First-principles data

## KHI₂ (C2/c)
r2SCAN+D3(BJ)-ATM results
direction-averaged optical dielectric constant: 3.081
directionally averaged long-wavelength refractive index: 1.755

## PbNbNO2 (I4cm)
r²SCAN results
direction-averaged optical dielectric constant: 7.155
directionally averaged long-wavelength refractive index: 2.675

## La₂OS₂ (Ibam)
GGA-PBEsol results
remark: doubtful
direction-averaged optical dielectric constant: 6.682
directionally averaged long-wavelength refractive index: 2.585

## Zn₃CdO₂SeS (P1)
r²SCAN results
remark: doubtful
direction-averaged optical dielectric constant: 5.861
directionally averaged long-wavelength refractive index: 2.421

## ZrAuGa (F-43m)
GGA-PBEsol results
remark: doubtful
direction-averaged optical dielectric constant: 22.39
lattice thermal conductivity (κ_xx + κ_yy + κ_zz)/3 at 300 K: 15.10 W/(m·K)
isotropic average of the lattice thermal conductivity tensor at 300 K in the absence of isotopic disorder: 15.29 W/(m·K)
directionally averaged long-wavelength refractive index: 4.731

## BeCd3Se4 (I-42m)
GGA-PBEsol results
remark: doubtful
direction-averaged optical dielectric constant: 7.404
directionally averaged long-wavelength refractive index: 2.721

## MgCd5HfO8 (Immm)
r2SCAN+D3(BJ) results
remark: doubtful
direction-averaged optical dielectric constant: 4.584
directionally averaged long-wavelength refractive index: 2.141

## ordered Ga₀.₄Al₀.₆As (I4̄m2)
GGA-PBEsol results
remark: doubtful
direction-averaged optical dielectric constant: 10.98
directionally averaged long-wavelength refractive index: 3.313

## TlPN₂ (Fd3̄m)
GAM results
remark: doubtful
direction-averaged optical dielectric constant: 7.439
directionally averaged long-wavelength refractive index: 2.728

## KGaGeS4 (I-4)
r2SCAN+D3(BJ) results
direction-averaged optical dielectric constant: 4.568
directionally averaged long-wavelength refractive index: 2.137
optical anisotropy Δn (n_e − n_o): -0.069

## BaSr₄N₂S₂ (C2/m)
r²SCAN results
remark: doubtful
direction-averaged optical dielectric constant: 5.306
directionally averaged long-wavelength refractive index: 2.304

## Fr2NbSeICl4 (I4mm)
GGA-PBEsol results
remark: doubtful
direction-averaged optical dielectric constant: 3.914
directionally averaged long-wavelength refractive index: 1.978

## Sc₃In₂GaN₆ (P3m1)
GGA-PBEsol results
remark: doubtful
direction-averaged optical dielectric constant: 6.887
lattice thermal conductivity (κ_xx + κ_yy + κ_zz)/3 at 300 K: 31.46 W/(m·K)
lattice thermal conductivity κ_⊥ (normal to c) at 300 K: 39.36 W/(m·K)
lattice thermal conductivity in the c direction at 300 K: 15.68 W/(m·K)
isotropic average of the lattice thermal conductivity tensor at 300 K in the absence of isotopic disorder: 31.68 W/(m·K)
directionally averaged long-wavelength refractive index: 2.624

## LiLa2C3O9F (P-6m2)
r²SCAN results
direction-averaged optical dielectric constant: 3.019
directionally averaged long-wavelength refractive index: 1.738
optical anisotropy Δn (n_e − n_o): -0.169

## Ba₃Lu₄O₉ (R32), (0001) biaxial strain, ε_∥ = +2%, ε_⊥ = 0
r2SCAN+D3(BJ) results
direction-averaged optical dielectric constant: 3.979
directionally averaged long-wavelength refractive index: 1.995
optical anisotropy Δn (n_e − n_o): 0.033

## ScAgSe₂ (C2/m)
GGA-PBEsol results
remark: doubtful
direction-averaged optical dielectric constant: 10.67
directionally averaged long-wavelength refractive index: 3.266

## Fr₂Li₃Br₅ (C2/m)
GGA-PBEsol results
direction-averaged optical dielectric constant: 3.081
directionally averaged long-wavelength refractive index: 1.755

## Rb₃AuI₄ (Cmmm)
GGA-PBEsol results
direction-averaged optical dielectric constant: 3.175
directionally averaged long-wavelength refractive index: 1.782

## Al₂Ga₃Sb₂As₃ (Cm)
GGA-PBEsol results
remark: doubtful
direction-averaged optical dielectric constant: 13.57
directionally averaged long-wavelength refractive index: 3.684

## ordered Cs₀.₇₅Rb₀.₂₅Te (Pm)
r²SCAN results
direction-averaged optical dielectric constant: 4.831
directionally averaged long-wavelength refractive index: 2.198

## Ra₂SrCaBr₈ (C2/m)
r²SCAN results
direction-averaged optical dielectric constant: 3.110
directionally averaged long-wavelength refractive index: 1.764

## ordered Mg₀.₄Cd₀.₆Te (R3m)
GGA-PBEsol results
remark: doubtful
direction-averaged optical dielectric constant: 7.380
directionally averaged long-wavelength refractive index: 2.716

## LiLuC₂O₆ (R3̄)
r²SCAN results
direction-averaged optical dielectric constant: 2.883
directionally averaged long-wavelength refractive index: 1.698
optical anisotropy Δn (n_e − n_o): -0.215

## BeAu₂Br₄ (I4̄2m)
GGA-PBEsol results
remark: doubtful
direction-averaged optical dielectric constant: 5.441
directionally averaged long-wavelength refractive index: 2.333